First-principles data

With HSE12s, we obtain for BaPdZn2Ga in Imm2 (at 2 GPa) a density of states within about 0.2 eV of the Fermi level of 0.460 states/eV per atom.

Calculations on Ba2TaSnO6 in P4/mmm (at 16 GPa) with r²SCAN-L yield a density of states within about 0.2 eV of the Fermi level of 0.308 states/eV per atom.

With BLYP, we obtain for YLaSi2 in Amm2 a density of states within about 0.2 eV of the Fermi level of 0.788 states/eV per atom and a mean Fermi velocity of 2.845 10⁵ m/s.

With optB88-vdW, we obtain for PtAg5 in No. 189 a density of states within about 0.2 eV of the Fermi level of 0.289 states/eV per atom.

With r²SCAN, we obtain for NbAsS in No. 71 ([001] axis strained by +3%, remaining dimensions unchanged) a density of states within about 0.2 eV of the Fermi level of 0.779 states/eV per atom, an energy relative to the unstrained cell of 10.56 meV/atom and a uniaxial stress, positive in tension of 6.282 GPa.

With GGA-PBEsol, we obtain for Y2NiCu in No. 38 a density of states within about 0.2 eV of the Fermi level of 0.685 states/eV per atom, a mean Fermi velocity of 3.957 10⁵ m/s, a shear modulus (Hill average) of 26.43 GPa, a Young's modulus (Hill average) of 71.38 GPa, a Drude plasma energy (mean over directions) of 3.899 eV and a resistivity times mean free path, ρλ (mean over directions) of 14.87 10⁻¹⁶ Ω m².

With GGA-PBEsol, we obtain for PdPt2Sb2 in No. 166 (+1% [1-100] uniaxial strain) a density of states within about 0.2 eV of the Fermi level of 0.367 states/eV per atom, an energy relative to the unstrained cell of 0.351 meV/atom and a uniaxial stress, positive in tension of 0.569 GPa.

With GGA-PBEsol, we obtain for CaAs3 in No. 12 a density of states within about 0.2 eV of the Fermi level of 0.140 states/eV per atom, a shear modulus (Hill average) of 26.77 GPa, a Young's modulus (Hill average) of 67.41 GPa, a Poisson's ratio (Hill average) of 0.259, a longitudinal speed of sound in a polycrystal of 4.072 km/s and a transverse speed of sound in a polycrystal of 2.322 km/s.

With optB86b-vdW, we obtain for WAu3 in No. 47 (lattice parameters set to WPt3 values) a density of states within about 0.2 eV of the Fermi level of 0.550 states/eV per atom and a mean Fermi velocity of 4.558 10⁵ m/s.

With HSE, we obtain for ScZn2In in No. 123 a density of states within about 0.2 eV of the Fermi level of 0.514 states/eV per atom and a mean Fermi velocity of 6.761 10⁵ m/s.

Calculations on TiRu3C in No. 221 with r²SCAN yield a density of states within about 0.2 eV of the Fermi level of 0.259 states/eV per atom, a Drude plasma energy (mean over directions) of 3.974 eV and a resistivity times mean free path, ρλ (mean over directions) of 17.34 10⁻¹⁶ Ω m².

With GGA-PBEsol, we obtain for CsLiHgF6 in No. 149 a density of states within about 0.2 eV of the Fermi level of 1.102 states/eV per atom.

Calculations on CsRbAuF6 in No. 8 (+1% (010) biaxial strain) with r²SCAN (remark: doubtful: the average over energy may be far from the value at the Fermi level itself, and can even change the other way) yield a density of states within about 0.2 eV of the Fermi level of 0.599 states/eV per atom.

With WC, we obtain for BaZnCu2P2 in No. 164 a density of states within about 0.2 eV of the Fermi level of 0.123 states/eV per atom.

Calculations on VN2S6 in No. 146 (+1.5% (0001) biaxial strain) with r²SCAN+D3(BJ) yield a density of states within about 0.2 eV of the Fermi level of 0.376 states/eV per atom, an energy relative to the unstrained cell of 3.675 meV/atom and a mean in-plane stress, positive in tension of 2.275 GPa.

Calculations on AgLaRu2Ge2 in No. 99 with GGA-PBEsol yield a density of states within about 0.2 eV of the Fermi level of 0.321 states/eV per atom, a shear modulus (Hill average) of 27.72 GPa, a Young's modulus (Hill average) of 76.76 GPa, an elastic constant C11 of 194.0 GPa, an elastic constant C12 of 76.10 GPa and an elastic constant C13 of 70.48 GPa.

Calculations on Ti5Rh3 in Im-3m with TM yield a density of states within about 0.2 eV of the Fermi level of 1.172 states/eV per atom.

With DFT-LDA, we obtain for AuGeBi in P3m1 a density of states within about 0.2 eV of the Fermi level of 0.465 states/eV per atom and a mean Fermi velocity of 10.53 10⁵ m/s.

With HSE, we obtain for Hf3TiCN3 in Pmm2 (remark: doubtful: the k-mesh, or the interpolation on it, may be too coarse) a density of states within about 0.2 eV of the Fermi level of 0.266 states/eV per atom.

With PBEsol+SOC, we obtain for MoPt2-type VNi2 a density of states within about 0.2 eV of the Fermi level of 0.853 states/eV per atom.

With PBEsol+SOC, we obtain for quaternary Heusler MnCoNiSn in F-43m (-1% biaxial strain in the (001) plane) a density of states within about 0.2 eV of the Fermi level of 0.833 states/eV per atom, a largest spin moment on one atom of 3.426 μB and a largest orbital moment on one atom, in size of 0.054 μB.

With r²SCAN, we obtain for Au3Zn2Al in No. 65 (under 10 GPa) a density of states within about 0.2 eV of the Fermi level of 0.191 states/eV per atom.

With BEEF-vdW, we obtain for Ni2In3 in No. 164 a density of states within about 0.2 eV of the Fermi level of 0.352 states/eV per atom.

With DFT-LDA, we obtain for orthorhombic Cu3Ge (+1.5% (001) biaxial strain) a density of states within about 0.2 eV of the Fermi level of 0.263 states/eV per atom.